extra H atom at an interstitial site near the amorphous HfO2/amorphous InGaZnO4 interface, 3.7 Å inside a-HfO2 from interface 2, coordinated by 1 O (q = +1) or 2 Hf (q = -1) by r2SCAN (remark: one site in one model; shallow levels aren't counted) -> charge state stable throughout the band gap of amorphous InGaZnO4 1 e
gas-phase reaction BiMe2(NHtBu) → BiMe2 + NHtBu by CCSD(T)//PBE0-D3(BJ) (remark: not checked against measurements) -> ΔH_diss(298 K) of the bond 215.3 kJ mol⁻¹
O vacancy decorated with H and F near the interface of amorphous SiO2 on amorphous InGaZnO4, d_int = 1.3 Å (in a-InGaZnO4, from interface #1) by HISS (remark: one site in one model; a lower structure may be missing; not checked against measurements) -> binding energy (positive if bound) relative to a free H atom and a free F atom (charge +2 before and after) 8.09 eV, binding energy (positive if bound) relative to a free H atom and a free F atom (Fermi level at the VBM of amorphous InGaZnO4) 8.09 eV, binding energy (positive if bound) relative to a free H atom and a free F atom (Fermi level at mid-gap of amorphous InGaZnO4) 8.09 eV
free pair of neutral chlorine and xenon atoms, head-on impact, CM-frame energies, lowest electronic state obtained by scalar-relativistic ωB97M-V (remark: not checked against measurements) -> r_min(E = 1000 eV) 0.594 Å, r_min(E = 3000 eV) 0.3996 Å
NO on the bare (010) surface of orthorhombic NiSi (Pnma, b the shortest lattice parameter), molecular adsorption, coverage 0.89 nm⁻² by RPBE (remark: the thin slab distorts; the surface is metastable, as it has a lower form; at best metastable, as a reacted form is lower in r2SCAN+rVV10) -> shortest interfacial O-Si bond, adsorbate O to substrate Si 1.73 Å
CrB-type tantalum monoboride, monocrystalline with (001) top facet, current flow along [100], zero surface specularity by r2SCAN + a Boltzmann size-effect model (remark: not checked against measurements; its bulk resistivity comes from a calculation that missed its lab check) -> 295 K resistivity of a square nanowire, 5 nm × 5 nm cross-section 59.9 μΩ cm, 295 K resistivity of a square nanowire, 10 nm × 10 nm cross-section 35.6 μΩ cm, 295 K resistivity of a square nanowire, 20 nm × 20 nm cross-section 23.3 μΩ cm
baddeleyite-type hafnia, Cr_Hf defect, M_tot = 3 μ_B at q = -1, M_tot = 4 μ_B at q = -2 by DD-r2SCAN (remark: the host also self-traps holes; such values missed their lab check) -> vertical photoluminescence energy for hole capture at charge -2 2.86 eV, vertical photoionization energy for hole emission from charge state -1 6.44 eV
single Li atom on freestanding pristine monolayer PtSe2 in the 1T phase, adsorption site, 48-atom periodic sheet by r2SCAN+rVV10 (remark: the spin state depends on the k-mesh) -> HOMO level, with the atom-side vacuum level as zero -4.11 eV, E_LUMO − E_vac (atom side) -3.99 eV
free pair of neutral cobalt and xenon atoms, head-on impact, CM-frame energies, lowest electronic state obtained by scalar-relativistic CCSD(T) (remark: not checked against measurements) -> r_min(E = 10 eV) 1.651 Å, r_min(E = 30 eV) 1.389 Å
[Ce(H2O)8]3+ + Cl- = [CeCl(H2O)7]2+ + H2O (aqueous) by ωB97M-V/SMD//B3LYP-D4 with 12 explicit outer waters (remark: this method missed its lab check; the method's mean absolute error on like measurements is 1.8 log units) -> base-10 logarithm of the binding constant K at 25 °C -1.5, Δ_rG⦵(25 °C) 8.6 kJ mol⁻¹
TiN in Fm-3m, V on Ti's site at the coherent twin boundary through the cations on (111) by r2SCAN -> Bader charge on V at the site closest to the fault plane 1.44 e, distance between vanadium and its closest atom, for V on the site nearest the fault plane 2.143 Å, Bader charge on V in the bulk-like region far from the fault 1.57 e, shortest bond length of V in the bulk-like region away from the fault 2.118 Å, V_rel (far from the fault) -0.8 Å^3
V_O + 2 H near the a-HfO2/a-InGaZn4O7 interface, d_int = 6.7 Å (in a-InGaZn4O7, from interface #1) by r2SCAN (remark: one site in one model; a lower structure may be missing; not checked against measurements) -> E_b relative to 2 free H atoms (positive if bound), at fixed charge q = +2 4.51 eV